formula	space group	method	result
Sc3Ga5O12	Ia-3d	DFT-r2SCAN	per-axis rms displacement of Sc atoms from equilibrium at 0 K 0.045 Å; per-axis rms displacement of Ga atoms from equilibrium at 0 K 0.036 Å; per-axis rms displacement of O atoms from equilibrium at 0 K 0.054 Å
Tl2Pt2O7 pyrochlore	-	DFT-r2SCAN	per-axis rms displacement of Tl atoms from equilibrium at 0 K 0.030 Å; per-axis rms displacement of Pt atoms from equilibrium at 0 K 0.023 Å; per-axis rms displacement of O atoms from equilibrium at 0 K 0.051 Å
ordered BeSe0.5S0.5	P-4m2	DFT-r2SCAN	per-axis rms displacement of Be atoms from equilibrium at 0 K 0.066 Å; per-axis rms displacement of Se atoms from equilibrium at 0 K 0.038 Å; per-axis rms displacement of S atoms from equilibrium at 0 K 0.047 Å
Y3BiS6	R-3	r²SCAN+rVV10	per-axis rms displacement of Y atoms from equilibrium at 0 K 0.041 Å; per-axis rms displacement of Bi atoms from equilibrium at 0 K 0.035 Å; per-axis rms displacement of S atoms from equilibrium at 0 K 0.054 Å